Simulation summary

(0001)-oriented 4H-SiC whose topmost Si atoms each carry one OH, reaction O-H* + HfCp(NMe2)3 → O-Hf(C5H5)(NMe2)2* + HNMe2 (HfCp(NMe2)3 = (cyclopentadienyl)tris(dimethylamido)hafnium), supercell area of 0.98 nm² by r2SCAN+rVV10 (remark: on the hexagonally stacked one of this polytype's two terraces) → Bader charge of the reacting O atom at the transition state -1.53 e, Bader charge of the reacting H atom at the transition state 0.60 e, Bader charge of the reacting Hf atom at the transition state 2.35 e, Bader charge of the reacting N atom at the transition state -1.23 e
amorphous SiO2 with 4.1 OH per nm², reaction O-H* + MoO2Cl2 → O-MoO2Cl* + HCl at a full inhibitor layer of (dimethylamino)dimethyl(octyl)silane (bound by SiMe2(nOct)(NMe2) + H* → SiC10H23* + C2H7N; 2.8 per nm²), 1.45 nm² cell by r2SCAN+rVV10 (remark: an unconfirmed saddle; one patch of a glass that a learned potential made; the slab has a lower form) → Bader charge of the reacting O atom at the transition state -1.42 e, Bader charge of the reacting H atom at the transition state 0.49 e, Bader charge of the reacting Mo atom at the transition state 2.56 e, Bader charge of the reacting Cl atom at the transition state -0.54 e
a-HfO2 with an OH site density of 6.7 sites/nm², reaction Hf(NMe2)4 → HfC8H24N4(H)* (in which the surface's O-H bond parts, with what it took from the surface in brackets; Hf(NMe2)4 = tetrakis(dimethylamido)hafnium) at a full inhibitor layer of (dimethylamino)dimethyl(3,3,3-trifluoropropyl)silane (bound by SiMe2(C2H4CF3)(NMe2) + H* → SiC5H10F3* + C2H7N; 1.7 per nm²), less one molecule per cell,, supercell area of 1.19 nm² by r2SCAN+rVV10 (remark: one patch of a glass that a learned potential made) → Bader charge of the reacting O atom at the transition state -1.31 e, Bader charge of the reacting H atom at the transition state 0.56 e, Bader charge of the reacting N atom at the transition state -1.24 e
amorphous Ta2O5 with 4.7 OH per nm², reaction O-H* + MoCl5 → O-MoCl4* + HCl at a full inhibitor layer of trimethoxy(propyl)silane (bound by Si(nPr)(OMe)3 + H* → SiC5H13O2* + CH4O; 1.6 per nm²), 1.27 nm² cell by r2SCAN+rVV10 (remark: one patch of a glass that a learned potential made; the slab has a lower form) → Bader charge of the reacting O atom at the transition state -1.12 e, Bader charge of the reacting H atom at the transition state 0.52 e, Bader charge of the reacting Mo atom at the transition state 2.19 e, Bader charge of the reacting Cl atom at the transition state -0.51 e
Co native oxide surface model: wurtzite CoO(0001), 5.7 OH/nm², all bridging, reaction Ru(acac)2(CO)2 → RuC12H14O6* (in which the surface's O-H bond parts; Ru(acac)2(CO)2 = bis(acetylacetonato)dicarbonylruthenium), supercell area of 1.40 nm² by r2SCAN+rVV10 → Bader charge of the reacting O atom at the transition state -1.14 e, Bader charge of the reacting H atom at the transition state 0.59 e, Bader charge of the reacting C atom at the transition state 1.04 e
hydroxylated monoclinic ZrO2 (-111) surface with a bridging OH density of 4.5 nm⁻², reaction O-H* + Zr(NMe2)4 → O-Zr(NMe2)3* + HNMe2 (Zr(NMe2)4 = tetrakis(dimethylamido)zirconium) at a full inhibitor layer of acetylacetone (enol) (bound by Hacac + OH* → C5H7O2* + H2O; 3.0 per nm²), supercell area of 1.33 nm² by r2SCAN+rVV10 (remark: the inhibitors move aside, over an unknown barrier) → Bader charge of the reacting O atom at the transition state -1.28 e, Bader charge of the reacting H atom at the transition state 0.47 e, Bader charge of the reacting Zr atom at the transition state 2.39 e, Bader charge of the reacting N atom at the transition state -1.22 e
a-Al2O3 with an OH site density of 7.2 sites/nm², reaction O-[C8H11O2Si]* + MoCl5 → O-MoCl4* + [C8H11O2Si]Cl at a full inhibitor layer of trimethoxy(phenyl)silane (bound by SiPh(OMe)3 + H* → SiC8H11O2* + CH4O; 1.8 per nm²), supercell area of 1.11 nm² by r2SCAN+rVV10 (remark: an unconfirmed saddle; one patch of a glass that a learned potential made; the slab has a lower form) → Bader charge of the reacting O atom at the transition state -1.01 e, Bader charge of the reacting Si atom at the transition state 3.12 e, Bader charge of the reacting Mo atom at the transition state 2.21 e, Bader charge of the reacting Cl atom at the transition state -0.74 e
amorphous WO3 with 4.1 OH per nm² (a model of tungsten's native oxide), reaction Mo(cht)(CO)3 → C10H7MoO3* + H* (by C-H scission; Mo(cht)(CO)3 = tricarbonyl(cycloheptatriene)molybdenum), 1.46 nm² cell by r2SCAN+rVV10 (remark: an unconfirmed saddle; one patch of a glass that a learned potential made) → Bader charge of the reacting O atom at the transition state -1.17 e, Bader charge of the reacting W atom at the transition state 2.84 e, Bader charge of the reacting C atom at the transition state -0.55 e, Bader charge of the reacting H atom at the transition state 0.42 e